| Compound | Space group | System | Theory | Result |
|---|---|---|---|---|
| pyrophanite (manganese metatitanate) | R-3 | [0001] axis strained uniaxially by +1% | MACE-MPA-0 (machine-learned potential) | energy relative to the unstrained structure 0.679 meV/atom; applied uniaxial stress (σ > 0 for tension) 1.917 GPa |
| Cd1 Hg3 Se2 Te2 | Pm | -3.6% biaxial strain parallel to (001), zero out-of-plane strain | DFT (PBEsol) | energy relative to the unstrained structure 27.77 meV/atom; mean biaxial stress (tension positive) -3.627 GPa |